LaSc2In3 (P4/mmm), Mn substituting for Sc, 1 in 8 | DFT-r2SCAN | density of states within about 0.4 eV of the Fermi level 0.639 states/eV per atom | spin polarisation near the Fermi level 6.89 % | net spin moment of the cell 5.52 μB | largest spin moment on one atom 4.229 μB
Ca2RhAl3 intermetallic (R-3m), neutral vacant Rh site (Va(Rh)), periodic cell with 24 atoms | HSE12s+SOC | density of states within about 0.4 eV of the Fermi level 0.419 states/eV per atom
strontium copper oxide Sr3Cu2O7 (I4/mmm), Ba incorporated on the Sr sublattice (Ba(Sr)) (9-fold site), sublattice concentration 1/12 | rev-vdW-DF2 | density of states within about 0.4 eV of the Fermi level 0.537 states/eV per atom
Mn4Co6SiGe (Amm2) | DFT-r2SCAN | density of states within about 0.4 eV of the Fermi level 0.618 states/eV per atom | spin polarisation near the Fermi level 34.04 % | largest spin moment on one atom 3.383 μB | energy of mixing from Mn2Co3Si and Mn2Co3Ge in the Cmmm structure 3.456 meV/atom
AlB2-type NbB2, neutral vacant B site (Va(B)), periodic cell with 24 atoms | AM05 | density of states within about 0.4 eV of the Fermi level 0.291 states/eV per atom
Au5Ag intermetallic (Amm2), neutral vacant Ag site (Va(Ag)), periodic cell with 36 atoms | DFT-HSE06 | density of states within about 0.4 eV of the Fermi level 0.264 states/eV per atom
BaZn3Ga4 intermetallic (P4/mmm), Ge incorporated on the Ga sublattice (Ge(Ga)), sublattice concentration 1/16 | DFT-HSE06 | density of states within about 0.4 eV of the Fermi level 0.302 states/eV per atom
Ti7MoCN3 (Cm), neutral Mo interstitial, 36-atom cell | BEEF-vdW | density of states within about 0.4 eV of the Fermi level 0.572 states/eV per atom
Pt2CoNi4Al7 intermetallic (Pm) | DFT-PBEsol | density of states within about 0.4 eV of the Fermi level 0.451 states/eV per atom | spin polarisation near the Fermi level -2.46 % | largest spin moment on one atom 0.384 μB | energy of mixing from Pt2Ni5Al7 and Pt2Co5Al7 in the P2/m structure 3.887 meV/atom
ordered W0.625Mo0.375 (Pmm2), neutral W-on-Mo antisite defect (W(Mo)) (next to 4 Mo and 4 W), periodic cell with 32 atoms | optB88-vdW | density of states within about 0.4 eV of the Fermi level 0.555 states/eV per atom
Ca2IrPt3Al4 intermetallic (P-4m2) | DFT-r2SCAN | density of states within about 0.4 eV of the Fermi level 0.388 states/eV per atom
MnAuZn6 intermetallic (P4/mmm), Ag incorporated on the Zn sublattice (Ag(Zn)) (next to 4 Mn and 8 Zn), dopant: Ag, 16.7% | WC | density of states within about 0.4 eV of the Fermi level 0.369 states/eV per atom | spin polarisation near the Fermi level -26.62 % | net spin moment of the cell 3.239 μB | largest spin moment on one atom 3.248 μB
copper zinc germanide Cu9Zn2Ge (P4/mmm), neutral vacant Cu site (Va(Cu)) (site 3 of 4), periodic cell with 48 atoms | DFT-HSE06 | density of states within about 0.4 eV of the Fermi level 0.224 states/eV per atom
scandium telluride Sc5Te3 (P-31m), In incorporated on the Sc sublattice (In(Sc)) (5-fold site), sublattice concentration 1/30 | TM | density of states within about 0.4 eV of the Fermi level 0.848 states/eV per atom
SrAg2RhF8 (P2/m) | DFT-PBEsol | density of states within about 0.4 eV of the Fermi level 0.561 states/eV per atom | spin polarisation near the Fermi level -18.71 % | largest spin moment on one atom 0.263 μB
indium bismuth selenide InBi4Se7 (P-3m1), neutral vacant Se site (Va(Se)) (site 3 of 4), periodic cell with 36 atoms | HSE06+D3(BJ) | density of states within about 0.4 eV of the Fermi level 0.261 states/eV per atom